Calculations on a (11-20) slab of trigonal AsGaInN (P3m1) (7.4 Å thick) with PBE yield an average nearest-neighbor distance ⟨dNN⟩ of 2.170 angstrom, a film thickness t from the outermost nuclear positions of 6.952 angstrom and a minimum distance between any two atoms of 1.924 angstrom.
With PBEsol, we obtain for a (110) slab of beta-mercury sulfide (12.5 Å thick) an average nearest-neighbor distance ⟨dNN⟩ of 2.489 angstrom, a film thickness t from the outermost nuclear positions of 10.75 angstrom and a minimum distance between any two atoms of 2.478 angstrom.
Calculations on a (100) slab of orthorhombic AsNb2P (Imm2) (5.0 Å thick) with PBEsol yield an average nearest-neighbor distance ⟨dNN⟩ of 2.471 angstrom, a film thickness t from the outermost nuclear positions of 3.618 angstrom and a minimum distance between any two atoms of 2.359 angstrom.
Calculations on a (11-20) slab of trigonal C4GeSi3Sn2 (P3m1) (5.2 Å thick) with PBE yield an average nearest-neighbor distance ⟨dNN⟩ of 1.956 angstrom, a film thickness t from the outermost nuclear positions of 4.875 angstrom and a minimum distance between any two atoms of 1.564 angstrom.
Calculations on a sheet of BiSb3Se2Te4 (Pm) (2 layers) with PBE+D3(BJ) yield an average nearest-neighbor distance ⟨dNN⟩ of 2.946 angstrom, a geometric thickness (center to center of the outermost atoms) of 17.18 angstrom and an average interlayer spacing of 9.845 angstrom.
Calculations on a (10-10) slab of rhombohedral SSe3Sr4 (R-3m) (6.3 Å thick) with PBEsol yield an average nearest-neighbor distance ⟨dNN⟩ of 2.890 angstrom, a film thickness t from the outermost nuclear positions of 8.014 angstrom and a minimum distance between any two atoms of 2.724 angstrom.
With PBEsol, we obtain for a (11-20) slab of rhombohedral AlInSb2 (R3m) (6.7 Å thick) an average nearest-neighbor distance ⟨dNN⟩ of 2.707 angstrom, a film thickness t from the outermost nuclear positions of 5.186 angstrom and a minimum distance between any two atoms of 2.657 angstrom.
Calculations on a (11-20) slab of ilmenite cadmium metastannate (R-3) (8.2 Å thick) with PBEsol yield an average nearest-neighbor distance ⟨dNN⟩ of 2.066 angstrom, a film thickness t from the outermost nuclear positions of 7.401 angstrom and a minimum distance between any two atoms of 1.991 angstrom.